Computed values

compound & symmetry & theory & remark & excess enthalpy over a mechanical mixture of C2/m SrCa$_{5}$Se$_{6}$ and C2/m SrCd$_{5}$Se$_{6}$ [meV/atom] \\
\hline
SrCaCd$_{4}$Se$_{6}$ & C2 & r²SCAN & doubtful: the cell and its end members may not have kept one structure & 13.74 \\